First-principles data

layered hexagonal AlN in P63/mmc (P63/mmc starting geometry) was studied in GGA-PBE, where its energy relative to the wurtzite structure equals 115.3 meV/atom.

hexagonal InN in P63/mmc was studied in LAK (remark: doubtful: it includes the strain energy of another functional's geometry), where its energy relative to the wurtzite structure equals 410.1 meV/atom.

Within r²SCAN, rocksalt CdS in Fm-3m (remark: doubtful: it includes the strain energy of another functional's geometry) is found to have an energy relative to the wurtzite structure of 86.91 meV/atom.

Within DFT-LDA, zincblende ZnO (remark: doubtful: it includes the strain energy of another functional's geometry) is found to have an energy relative to the wurtzite structure of 6.55 meV/atom.

zinc-blende AlP in F-43m was studied in GGA-PBEsol, where its energy relative to the wurtzite structure equals -3.09 meV/atom.

zinc-blende GaN in F-43m was studied in Tersoff (force field), where its energy relative to the wurtzite structure equals 0.00 meV/atom.